Within r2SCAN, tetragonal IrTi (+5.4% shear, axes [001] and [100]) is found to have a density of states within about 0.2 eV of the Fermi level of 0.865 states/eV per atom, a mean Fermi velocity of 4.589 10⁵ m/s, an energy relative to the unstrained cell of 10.72 meV/atom and a shear stress of 4.287 GPa. Within PBEsol, Y3O (space group R-3c) is found to have a density of states within about 0.2 eV of the Fermi level of 1.055 states/eV per atom. Within HSE06, P$_4$Se$_3$ (space group #166) is found to have a density of states within about 0.2 eV of the Fermi level of 0.039 states/eV per atom. Ir7Hg (space group Fm-3m) (on the lattice of Ir7In) was studied in r2SCAN (remark: doubtful), where its density of states within about 0.2 eV of the Fermi level equals 0.958 states/eV per atom.